Simulation summary

Calculations on the neutral V<sub>Sn</sub> defect in Fe<sub>3</sub>GaSn<sub>2</sub> (#191) (36-atom cell, chemical potentials of the pure elements) with MACE-MPA-0 (machine-learned potential) yield a formation energy of 1.69 eV. Calculations on the neutral V<sub>Si</sub> defect in Sr<sub>2</sub>Mg<sub>2</sub>SiGe (#99) (24-atom cell, chemical potentials of the pure elements) with DFT-r2SCAN yield a formation energy of 2.64 eV.